Cu1 Gd1 O2 [R-3m] / HSE / formation energy from the elements -2.5 eV/atom
MoCu3RuNi3 [Cm] / GGA-PBEsol / formation energy from the elements 0.1 eV/atom
La3 Lu1 Ni4 Sn2 [Amm2] / PET-OMat-S (machine-learned potential) / formation energy from the elements -0.5 eV/atom
As1 Ga6 P5 [R3] / PET-OMAD-S (machine-learned potential) / formation energy from the elements -0.4 eV/atom
AgCu4 [P42/m] / r²SCAN (remark: doubtful: it includes the strain energy of another functional's geometry) / formation energy from the elements 0.1 eV/atom
Pb4 S2 Se1 Sn4 Te5 [P2/m] / r²SCAN / formation energy from the elements -0.4 eV/atom
Be2 Hg2 Mg1 Se5 [I-4m2] / GGA-PBEsol / formation energy from the elements -0.6 eV/atom
Lu5 Ti1 Zn6 [Immm] / r2SCAN+D3(BJ)-ATM / formation energy from the elements -0.3 eV/atom
Ag1 Te2 Y1 [I-42d] / HSE / formation energy from the elements -0.9 eV/atom
Pt1 Rh2 Sc3 [P4/mmm] / DFT-LDA / formation energy from the elements -1.1 eV/atom
Mo3 Pt2 Rh1 [P3m1] / r²SCAN / formation energy from the elements 0.0 eV/atom
Cu3 V1 [Pm-3m] / SOGGA / formation energy from the elements 0.3 eV/atom
Al1 Pd5 Zn4 [P4/mmm] / SCAN+rVV10 (remark: doubtful: it includes the strain energy of another functional's geometry) / formation energy from the elements -0.7 eV/atom
Bi1 C2 Ga1 Sc4 [P-6m2] / GGA-PBEsol / formation energy from the elements -0.7 eV/atom
Al2 As2 Ga3 P3 [R3m] / GGA-PBEsol / formation energy from the elements -0.4 eV/atom
S2 Se4 Sn1 Ta2 [P3m1] / MACE-MPA-0 (machine-learned potential) (remark: doubtful: it includes the strain energy of another functional's geometry) / formation energy from the elements -0.6 eV/atom